Calculated properties

crystal	system	method	remark	result
amorphous In-Ga oxide (In:Ga = 1:2)	Ga atom (bonded to 4 O; 3.92 Å from the defect) at an O vacancy (charge 0; the missing O was bonded to 3 Ga; nearest metals Ga at 1.6 Å, Ga at 1.7 Å, Ga at 2.3 Å, Ga at 2.9 Å and Ga at 3.1 Å)	LAK on r²SCAN geometries	such values missed their lab check; a learned potential made the glass	quadrupole interaction constant C_Q of the ⁷¹Ga nucleus -31.3 MHz
(2×2)-reconstructed InP(100) surface with singly H-capped P dimers	etch step *In + *PH + HF(g) + HF(g) → *In-F + *PH-H + HF(g) (HF splitting its H-F bond over In and PH, with a second HF as the proton's relay), 1.39 nm² surface cell	r²SCAN+rVV10	the relay never takes the proton	ZPVE correction to the activation barrier from the adsorbed state -0.08 eV; zero-point energy correction to the transition-state energy, relative to the separated reactants 0.04 eV